Simulation summary

We ran EV93 on CuAgC4N6 (Amm2) (2 + 2 superlattice) and found that its mean electronic relative permittivity is 3.505 and its long-wavelength refractive index (mean over directions) is 1.872.
We ran DFT-PBEsol on AuAlS2 (P3m1, #156) and found that its mean electronic relative permittivity is 11.09 and its long-wavelength refractive index (mean over directions) is 3.329.